First-principles data

compound, symmetry, case, method, result, measured
aluminum boride (AlB4), No. 191, -, r2SCAN meta-GGA, middle principal plasma frequency normalised by the highest 0.74; fraction of incident solar radiation absorbed by a flat surface 31 %; visible light transmittance of a film 10 nm thick 74 %; quasi-static Q_LSPR (−ε1/ε2) at 350 nm 0.00; reflectivity at 350 nm 28 %; polarization-dependent reflectance difference (350 nm) 23 points, -
ZnO, F-43m, -, DD-r2SCANH with spin-orbit coupling, lowest direct band-to-band transition energy minus band gap in DD-r2SCANH 0.00 eV, -
CuPt-ordered Ga0.5Al0.5As, -, temperature: 300, r2SCAN meta-GGA, lattice contribution to the c-axis thermal conductivity at 300 K from Boltzmann transport theory at the r2SCAN level 38.16 W/m-K, "Ga0.5Al0.5As (alloy, F-43m): thermal conductivity = 11 W/(m K) (alloy)"
chalcopyrite ZnSiN2, -, temperature: 300, r2SCAN meta-GGA, lattice contribution to the c-axis thermal conductivity at 300 K from Boltzmann transport theory at the r2SCAN level 57.65 W/m-K, -
tantalum gallium carbide (Ta3GaC), No. 63, (011) surface plane, r2SCAN meta-GGA, workfunction 4.15 eV, -
PbPtSe3, Cmcm, -, HSE06 hybrid DFT, calculated VBM–CBM gap 0.00 eV, -
Li-Sn-Bi compound LiSnBi3, No. 11, -, r2SCAN+rVV10, formation enthalpy -0.11 eV per atom, -
L12 Ag3In, -, -, G0W0@r2SCAN, G0W0 electron lifetime at 2 eV 12.9 fs; G0W0 electron inelastic scattering length at 2 eV 16.8 nm; G0W0 electron inelastic scattering length at 5 eV 4.7 nm; G0W0 quasiparticle lifetime of holes 2 eV below the Fermi level 11.9 fs; G0W0 hole inelastic mean free path at 2 eV 10.8 nm, -